Calculated properties

When InAl₃Ru₂Ag (Amm2, #38) is calculated with r2SCAN, the density of states within about 0.4 eV of the Fermi level is 0.369 states/eV per atom. When Bi₂SbSe₄ (Imma, #74) is calculated with HSE06, the density of states within about 0.4 eV of the Fermi level is 0.295 states/eV per atom.